Simulation summary

Q: What does HSE give for Ga substituting for Si near the SiO2/Al0.25Ga0.75N interfaces on both polar faces (2.3 Å into the amorphous SiO2 from interface 1, the metal face, (0001), of Al0.25Ga0.75N against SiO2, at a site bonded to 4 O, Fermi level at the VBM of Al0.25Ga0.75N, against α-Ga and Si) (remark: one site in one model; not converged with the cell's size; a hybrid's energy for a metal is a doubtful reference; not checked against measurements)?
A: The ΔHf (q = +1) is 4.92 eV.

Task: estimate the HSE result for oxygen vacancy (V_O) in the vicinity of the Al2O3/Si(001) interface (5.3 Å into the amorphous Al2O3 from interface 2, the lower (001) face of Si against Al2O3, at a site bonded to 3 Al, Fermi level at the VBM of Si, against O2 molecules) (remark: one site in one model; not checked against measurements).
Answer: ΔHf (q = +1) 6.10 eV and ΔHf (q = 0) 6.41 eV